DFT results

DFT (r2SCAN) gives Sc3GaO6 [No. 148] a maximum directional lattice thermal conductivity at 300 K from the Boltzmann transport equation with r2SCAN of 13.08 W m-1 K-1.
DFT (r2SCAN) gives Ba2CdAsP [No. 36] (gap: own, wavelength: 589, thickness: 500) a calculated offset of the absorption edge above E_g of 0.30 eV, a calculated Kane energy E_P of the lowest direct interband transition of 0.40 eV, a refractive index at 589 nm of 3.77 and a birefringence Δn at 589 nm of 0.223.